First-principles data

When a surface Cu atom (bonded to 12 Cu; 1.7 Å below the surface's top heavy atom; one of 16 alike) of bare Cu(100) is calculated with PBEsol ΔSCF on r2SCAN+rVV10 geometries, the Cu 2p3/2 binding energy (referenced to the Fermi level, calibrated to one measured line) is 932.77 eV and the Cu 2p3/2 CLS relative to the substrate component is -0.04 eV.